[HSE06] tetragonal HfSiO4 (hafnium silicate) (No. 141), B_Si–B_Si pair, charge -1, spin 1/2, about C1 symmetry, nucleus: O with 1 B at 1.63 Å and 2 Hf at 2.31 to 2.32 Å, with the most spin (remark: this charge is never the stable one): net p spin on the atom (in its PAW sphere) = 0.681 electrons
[HSE06 ΔSCF on r2SCAN+rVV10 geometries] hydroxylated monoclinic HfO2(-111), with 2.3 terminal OH and 2.3 bridging OH per nm², N atom (in C7H11NZr; bonded to 2 C and Zr, and to Hf of the surface) of the adsorbed product of the step O-H* + O-Zr(C5H5)(NMe2)2* → (O)2Zr(C5H5)(NMe2)* + HNMe2 (earlier: ZrCp(NMe2)3 binds at O-H and loses NMe2 as HNMe2), coverage 0.76 per nm² (remark: not checked against measurements; the product may have lower forms): core-level N 1s binding-energy shift (relative to N bonded to 2 C and Zr in gaseous ZrCp(NMe2)3, a mean over 3 such atoms) = 0.29 eV
[PBEsol ΔSCF on r2SCAN+rVV10 geometries] clean Si(100)-p(2×2) with buckled dimers, C atom (bonded to H and 2 C; one of 3 alike) of intact adsorbed pyridine, coverage 0.85 per nm² (remark: not checked against measurements; less sure, as electrons probably drifted into a level that the hole pulls down): core-level C 1s binding-energy shift (relative to C bonded to H and 2 C in gaseous pyridine, a mean over 3 such atoms) = -0.47 eV
[LDA on r2SCAN+rVV10 geometries] unsupported (111) nanosheet comprising 6 cationic layers of orthorhombic Pca21-ZrO2, polar axis c, with 1 × (OH⁻ added on the positive face and H⁺ added on the negative face), doped with 2 Y for Zr and 1 O vacancy per 46 Å² cell, dopants in the middle layers (remark: not checked against measurements; sensitive to the arrangement of H; its sign can depend on which middle layer the dopants took): change on doping in the vacuum-level step (polarization's positive face minus polarization's negative face) = 0.57 eV
[r2SCAN+rVV10] single B atom on free-standing single-layer 1H-WS2 with a monovacancy in the upper S plane, where it lands from below (remark: bonds of the sheet break open): height above the sheet's mid-plane = -1.45 Å, Bader charge of B = 1.11 e, magnetic moment in the PAW sphere of B = 0.02 μB, shortest distance from the guest B to the sheet's S = 1.84 Å, shortest distance from the guest B to the sheet's W = 2.06 Å, largest displacement of an atom of the sheet = 0.64 Å
[r2SCAN+rVV10] antipolar orthorhombic (Pbca) Hf0.5Zr0.5O2 with Sc on 6.25% of the cation sites and H on 3.12% of the anion sites, stress-free, one quasi-random Hf15Zr15Sc2O62H2 cell: effective coordination number of O = 3.5, mean bond length of O = 2.136 Å, effective coordination number of H = 2.9, mean bond length of H = 2.181 Å
[HSE06] cubic gallium arsenide, As_Ga–Mg_Ga pair, in its lowest form at each charge: transition level above the valence band top at a hydrostatic volume change of -1.5% (0/-1) = 1.073 eV, transition level above the valence band top at a hydrostatic volume change of +1.5% (0/-1) = 1.023 eV, transition level above the valence band top at -2% biaxial strain in the (001) plane in the most favourable orientation (0/-1) = 0.986 eV, transition level above the valence band top at +2% biaxial strain in the (001) plane in the most favourable orientation (0/-1) = 0.859 eV, transition level above the valence band top at -1% strain under uniaxial stress along [110] in the most favourable orientation (0/-1) = 0.983 eV, transition level above the valence band top at +1% strain under uniaxial stress along [110] in the most favourable orientation (0/-1) = 0.991 eV
[r2SCAN] rhombohedral barium titanate (No. 160), W_i (remark: the guest may have taken a host atom's site; this charge state isn't settled): distance from the W atom to its nearest neighbour, O (charge +6) = 1.83 Å, distance from the W atom to its nearest neighbour, O (charge +5) = 1.84 Å, distance from the W atom to its nearest neighbour, O (charge +3) = 1.88 Å, distance from the W atom to its nearest neighbour, O (charge +2) = 1.89 Å